When BiPdS in P213, No. 198 is calculated with r²SCAN, the heat of formation is -0.4 eV/atom.